DFT results

Compound, Symmetry, Functional, Remark, Result
orthorhombic Hf4CN3, Cmmm, rev-vdW-DF2, -, density of states N(E) averaged over approximately EF ± 0.2 eV 0.269 states/eV per atom
monoclinic CaScBiTe2Se2, P2/m, DFT-PBEsol, -, mh* (harmonic average over directions) 0.387 m_0
cubic Sr2NbGaO6, Fm-3m, DFT-PBE, -, formation energy per atom -2.71 eV/atom
hexagonal ordered Si1.5Ge0.5C, P6_3mc, PET-OMat-S (machine-learned potential), without LO-TO splitting, top zone-centre optical mode 823 cm⁻¹